First-principles data

Calculations on MnPbTeO6 [P312, #149] with HSE06 (remark: not the ground state) yield a calculated largest E_g near the Fermi energy of 2.385 eV, a calculated energy gap between occupied and unoccupied states of 2.385 eV and a maximum local spin moment of 2.750 Bohr magnetons.